DFT results

gaseous RhCp(C2H4)2, name: (cyclopentadienyl)bis(ethylene)rhodium by ωB97M-V//ωB97X-D3(BJ) (remark: not checked against measurements) -> VIE 7.38 eV, IP_ad 6.77 eV
gaseous SbCl3(NH3) by PBE0-D3(BJ) -> shortest Sb-Cl distance, centre to ligand 2.356 angstrom, longest center-to-ligand Sb-Cl distance 2.383 angstrom, Sb-N internuclear separation (center-ligand) 2.669 angstrom, q_IAO of the central Sb 1.08 e, net Bader charge on the Sb center 1.64 e
Si(110), with one H on each top Si atom, etch step (*Si)(*SiH)SiF2 + HF(g) + H2O(g) → (*Si)SiF3 + *SiH2 + H2O(g) (HF breaking the Si-Si chain bond, with H2O as the proton's relay; once the site has reacted with 1 HF), 1.25 nm² cell by transition-state theory on rev-vdW-DF2//r2SCAN+rVV10 (remark: r2SCAN+rVV10 missed its lab check on barriers; a lower path may exist) -> log10 of the forward rate constant (s⁻¹) at 25 °C, starting from the adsorbed reactant -8.5, log10 of the forward rate constant (s⁻¹) at 250 °C, starting from the adsorbed reactant -0.2, log10 of the forward rate constant (s⁻¹) at 600 °C, starting from the adsorbed reactant 4.1
La2O3 with an amorphous structure, one H2O molecule, most stable site in a single supercell, center 2.51 Å from the nearest unperturbed host atom, shortest guest–host distance d(H–O) = 1.54 Å, static by r2SCAN+rVV10 (remark: a learned potential made the glass; for the intact gas, which may also react with the glass) -> 7th highest harmonic frequency of the guest (host atoms fixed) 310 cm^-1, 8th highest harmonic frequency of the guest (host atoms fixed) 290 cm^-1, 9th highest harmonic frequency of the guest (host atoms fixed) 160 cm^-1
dissociation of adsorbed CHOH into adsorbed COH and H on Ir(211) by RPBE//rev-vdW-DF2 (remark: not checked against measurements) -> reaction energy for separately adsorbed reactants and products -0.55 eV
electron-induced heterolysis Ga(NCO)2 → Ga(NCO)⁺ + NCO⁻ in the gas phase by r2SCAN-D4//ωB97X-D3(BJ) (remark: not checked against measurements) -> reaction threshold energy from thermochemistry at 0 K 8.50 eV
HfO2 (space group P21/c), baddeleyite structure, axes a < b < c, β = 100°, in tension along [010], other stresses relaxed by r2SCAN -> lowest phonon frequency at 10% tensile strain (small-supercell wavevectors, translational modes excluded, negative if imaginary) 2.36 THz
InGaZnO4 in a low-density amorphous state at 5.53 g/cm³, Zn atom (with a share of the trapped electrons; neighbours O at 2.03, 2.05 and 2.09 Å; nearest metal In at 2.57 Å; 2.01 Å from the defect) at an O vacancy holding one H (charge -1; as H on metal; the missing O was bonded to 3 In and 1 Zn; nearest metals In at 1.7 Å, Zn at 2.0 Å, In at 2.5 Å, In at 2.7 Å and In at 2.8 Å) by r2SCAN (remark: such values missed their lab check; a learned potential made the glass; it may ionize in a larger cell; metals trap two of the electrons, and in HSE06 such forms are almost never as stable as charge +1) -> ⁶⁷Zn NMR quadrupolar coupling parameter C_Q 17.5 MHz, asymmetry parameter η of the electric field gradient tensor 0.55